First-principles data

Al4P2AsSb (P3m1) was studied in GGA-PBEsol, where its C13 equals 37.33 GPa, its C33 equals 147.8 GPa, its C44 equals 29.28 GPa, its ν_VRH equals 0.280, its empirical Vickers hardness estimate equals 5.597 GPa and its speed of sound (longitudinal, polycrystalline) equals 6.064 km/s.
AlGeO3 (P-31m) was studied in GGA-PBEsol, where its C13 equals 66.08 GPa, its C33 equals 197.1 GPa, its C44 equals 43.71 GPa, its ν_VRH equals 0.277, its speed of sound (longitudinal, polycrystalline) equals 7.423 km/s and its S-wave velocity of the polycrystalline material equals 4.120 km/s.
FeIr4 (I4/m) was studied in GGA-PBEsol (remark: not the ground state), where its C13 equals 227.3 GPa, its C33 equals 467.1 GPa, its C44 equals 243.1 GPa, its largest local magnetic moment (spin contribution) equals 2.376 μB, its ν_VRH equals 0.248 and its speed of sound (longitudinal, polycrystalline) equals 5.355 km/s.
Within HSE, SrCaOTe (#186) is found to have a C13 of 31.38 GPa, a C33 of 76.36 GPa, a C44 of 24.46 GPa, a ν_VRH of 0.311, a speed of sound (longitudinal, polycrystalline) of 4.052 km/s and a S-wave velocity of the polycrystalline material of 2.122 km/s.
Within GGA-PBEsol, La₂AsSe (#123) is found to have a C13 of 19.87 GPa, a C33 of 191.5 GPa, a C44 of 24.99 GPa, a ν_VRH of 0.268, a speed of sound (longitudinal, polycrystalline) of 4.510 km/s and a S-wave velocity of the polycrystalline material of 2.538 km/s.
Ca₂LiO₂Br (#166) was studied in GGA-PBEsol, where its C13 equals 30.71 GPa, its C33 equals 111.6 GPa, its C44 equals 10.91 GPa, its ν_VRH equals 0.341, its speed of sound (longitudinal, polycrystalline) equals 5.435 km/s and its S-wave velocity of the polycrystalline material equals 2.673 km/s.
Within GGA-PBEsol, MgZn3Se3Te (P3m1) is found to have a C13 of 34.24 GPa, a C33 of 102.2 GPa, a C44 of 17.85 GPa, a ν_VRH of 0.324, a speed of sound (longitudinal, polycrystalline) of 4.149 km/s and a S-wave velocity of the polycrystalline material of 2.118 km/s.
Within GGA-PBEsol, Y₂LuAlS₆ (#146) is found to have a C13 of 55.24 GPa, a C33 of 97.93 GPa, a C44 of 34.16 GPa, a ν_VRH of 0.335, a speed of sound (longitudinal, polycrystalline) of 5.203 km/s and a S-wave velocity of the polycrystalline material of 2.594 km/s.